First-principles data

crystal; symmetry; case; observed; functional; vacuum work function [eV]
TiGe(211) surface; Pnma; -; -; r2SCAN meta-GGA; 4.11
KCu4S4(11-20) surface; P-3m1; -; -; r2SCAN meta-GGA; 4.30
Ti3Ni4Si4(121) surface; Immm; no spin; -; r2SCAN meta-GGA; 4.62
indium antimonide(100) surface; P4/nmm; -; InSb (F-43m): work function = 4.77 eV (300 K, photoelectric emission); r²SCAN+rVV10; 4.29
BaNbS3(10-10) surface; P6_3/mmc; -; -; DFT (PBEsol); 3.45
Co2Ga2Ge; P-3m1; (01-12) surface, no spin; -; r2SCAN meta-GGA; 4.78
YCo2Ge2(103) surface; I4/mmm; -; -; r2SCAN meta-GGA; 4.32
Ni3GaSn2(10-10) surface; P6/mmm; no spin; -; r2SCAN meta-GGA; 4.51
Fe8Ni(110) surface; C2/m; -; -; r2SCAN meta-GGA; 4.02
Lu5Si3N(11-22) surface; P6_3/mcm; -; -; r2SCAN meta-GGA; 3.46
Y4PtS2; Cmcm; (011) surface; -; r2SCAN meta-GGA; 2.73
SrNiAl4(001) surface; Pmma; no spin; -; r2SCAN meta-GGA; 2.71